DFT results

Formula & Symmetry & Case & Functional & Remark & Result & experiment \\
\hline
Ge$_5$Si$_7$ & Cm, monoclinic & under biaxial strain of +1% in the (001) plane & Tersoff (force field) & - & energy relative to the unstrained cell 1.987 meV/atom; mean in-plane stress, positive in tension 1.517 GPa & - \\
YSc2N3 & Cmcm & -2.25% uniaxial strain along [010], other dimensions held & HSE06 hybrid DFT & - & calculated band gap 1.52 eV & - \\
epsilon-TiH2 & I4/mmm & - & WC & - & density of states within about 0.2 eV of the Fermi level 0.379 states/eV per atom & - \\
Ni$_3$Pd$_3$GeSi$_2$ & P$\bar{6}$, hexagonal & under biaxial strain of +0.8% in the (0001) plane & WC & - & density of states within about 0.2 eV of the Fermi level 0.242 states/eV per atom & - \\
SbNbO4 & Cmmm & - & DFT (PBE) & doubtful: the gap is so narrow that the bands may be inverted & mean electron effective mass 0.21 m_e & - \\
Nb$_2$TaN$_3$ & Pmn2$_1$, orthorhombic & - & PET-OMAD-S (machine-learned potential) & - & volume 10.7 Å³/atom & - \\
TiZrMgO$_5$ & Amm2, orthorhombic & sheared by +4.5% between the [100] and [010] axes & DFT-LDA & doubtful & mean electron effective mass 2.87 m_e & - \\
Ta3NiSi4 & Pm & -3% biaxial strain in the (001) plane & DFT (PBEsol) & - & longest distance from Ni to its first shell of neighbours 3.120 Å; strain normal to the (001) plane 5.736 % & - \\
RbF & Fm-3m & on the lattice of CsF & SCAN & - & calculated smallest direct gap 5.559 eV & unstrained RbF (rock salt, Fm-3m): band gap = 10.3 eV (mostly low-temperature values) \\
Mo$_2$As$_3$ & C2/m, monoclinic & - & DFT (PBEsol) & - & mean distance from the Mo site to its first shell of neighbours 2.731 Å & - \\
GaAl$_4$InN$_6$ & P3m1, trigonal & - & DFT (PBE) & - & hole mass (harmonic mean over directions) 0.800 m_e & - \\
Zn$_2$Mg$_2$TeSe$_3$ & Fmm2, orthorhombic & - & PBE+D3(BJ) & - & hole mass (harmonic mean over directions) 0.369 m_e & - \\